{"formula": "Cs₅RbBr₆", "sg": "P2/m", "case": "-1.6% uniaxial strain along [100]", "xc": "PW91", "energy relative to the unstrained structure [meV per atom]": 0.691, "uniaxial tensile stress (negative in compression) [GPa]": -0.352}
{"formula": "YRu₂", "sg": "P6₃/mmc", "xc": "PBEsol", "near-Fermi-level density of states (DOS, window half-width ≈ 0.4 eV) [states/eV per atom]": 1.097}
{"formula": "LiVNBr", "sg": "P6̄m2", "xc": "PBEsol", "calculated E_gap [eV]": 0.00}
{"formula": "PbAl₂ZrO₆", "sg": "P4/mmm", "xc": "SCAN", "remark": "without LO-TO splitting", "maximum zone-center phonon frequency (no LO-TO splitting) [1/cm]": 826}
{"formula": "molybdomenite (lead selenite)", "case": "+1.6% biaxial strain in the (001) plane", "xc": "rVV10", "energy relative to the unstrained structure [meV per atom]": 2.837, "avg. in-plane stress (+ = tension) [GPa]": 1.659}
{"formula": "KVOTe", "sg": "Pmm2", "xc": "LDA", "calculated E_gap [eV]": 0.00}
{"formula": "HfPtS2Se2", "sg": "Pm", "case": "+6.75% shear strain between [010] and [100]", "xc": "PBE+D3(BJ)", "remark": "doubtful", "electron effective mass m* [m_e]": 0.52}
{"formula": "HfTaTe₄", "case": "isolated sheet, +2% biaxial strain in its plane", "xc": "PBE", "near-Fermi-level density of states (DOS, window half-width ≈ 0.2 eV) [states/eV per atom]": 0.514, "energy relative to the unstrained structure [meV per atom]": 6.099, "mean normal membrane stress (tension positive) [N/m]": 1.253}
{"formula": "Tl₃NbS₂Se₂", "sg": "Fmm2", "xc": "PBEsol", "a [Å]": 10.46, "lattice parameter b [Å]": 11.24, "unit-cell parameter c [Å]": 7.728, "theoretical density [g/cm3]": 6.788, "average distance from each atom to its closest neighbor [Å]": 2.600, "distance from thallium to the closest atom in its first coordination shell [Å]": 3.046}
{"formula": "Sr8V4O17", "sg": "Imm2", "xc": "PBE+U", "volume [Å³/atom]": 15.9}
{"formula": "NaLiS2", "sg": "P3m1", "xc": "PBEsol", "a [Å]": 4.220, "unit-cell parameter c [Å]": 9.839, "theoretical density [g/cm3]": 2.058, "average distance from each atom to its closest neighbor [Å]": 2.443, "distance from sodium to the closest atom in its first coordination shell [Å]": 2.666, "longest Na bond length in the first coordination shell [Å]": 2.863}
{"formula": "Ni₂AuInSb", "sg": "P3m1", "xc": "MACE-MPA-0 (machine-learned potential)", "elastic constant C44 [GPa]": 37.45, "Poisson's ratio (Voigt–Reuss–Hill average)": 0.337, "longitudinal sound speed in the polycrystalline material [km s⁻¹]": 3.877, "vt (polycrystal) [km s⁻¹]": 1.923, "elastic-constant Debye temperature TD [K]": 247.6}
{"formula": "MgAgP", "sg": "P-62m", "xc": "PBEsol", "calculated E_gap [eV]": 0.00}
{"formula": "quartz-type aluminum arsenate", "case": "+1.6% uniaxial strain along [0001], other dimensions held", "xc": "PET-OMat-S (machine-learned potential)", "energy relative to the unstrained structure [meV per atom]": 0.954, "uniaxial tensile stress (negative in compression) [GPa]": 1.275}
{"formula": "Tc₂Al", "sg": "I4/mmm", "case": "-0.75% uniaxial strain along [001]", "xc": "PBE", "near-Fermi-level density of states (DOS, window half-width ≈ 0.2 eV) [states/eV per atom]": 0.544, "mean magnitude of the group velocity on the Fermi surface [10⁵ m/s]": 4.354}
{"formula": "SnSi₂O₆", "sg": "C222", "case": "on the lattice of GeSi2O6", "xc": "PBE", "remark": "doubtful", "hole effective mass (harmonic mean over directions) [m_e]": 2.086}
{"formula": "Na₂SnPbI₆", "sg": "P4/mmm", "xc": "PBEsol", "hole effective mass (harmonic mean over directions) [m_e]": 0.051}
{"formula": "SnBi₄Te₇", "sg": "P3̄m1", "xc": "HSE06@PBE", "remark": "doubtful: the step to a band edge, which was taken from another method's bands, may not hold here", "calculated lowest direct band-gap energy E_dir [eV]": 0.553}
{"formula": "CdZnSSe", "sg": "P3m1", "case": "-1.5% biaxial strain in the (11-20) plane", "xc": "MACE-MPA-0 (machine-learned potential)", "energy relative to the unstrained structure [meV per atom]": 3.053, "avg. in-plane stress (+ = tension) [GPa]": -1.297}
{"formula": "NbP", "sg": "I41md", "case": "-1% uniaxial strain along [001]", "xc": "PET-OMat-S+D3(BJ) (machine-learned potential)", "volume [Å³/atom]": 15.5}
{"formula": "ordered Ge₀.₅Sn₀.₅I₂", "case": "isolated sheet, +1.5% biaxial strain in its plane", "xc": "PBE+D3(BJ)", "electron effective mass m* [m_e]": 0.26}
{"formula": "GeIn₂Te₄", "sg": "R3m", "xc": "LDA", "volume [Å³/atom]": 28.5}
{"formula": "BaSrHfZrO₆", "sg": "F4̄3m", "xc": "HSE06@PBE", "calculated E_gap [eV]": 5.23}
{"formula": "ordered W₀.₇₅Mo₀.₂₅O₃", "sg": "Pmm2", "case": "+2.4% uniaxial strain along [010]", "xc": "PBE", "calculated E_gap [eV]": 0.33}